1. saddle point for the gas-phase TaH<sub>2</sub>Br<sub>3</sub> + AlH<sub>3</sub> → TaH<sub>3</sub>Br<sub>2</sub> + AlH<sub>2</sub>Br ligand-exchange reaction, singlet pathway, elementary step 1 of 2: ωB97X-D3(BJ) r(Al–Br) for the bond made in the reaction 2.85 Å, aluminum-bromine bond order from Mayer analysis for the bond that the reaction forms 0.25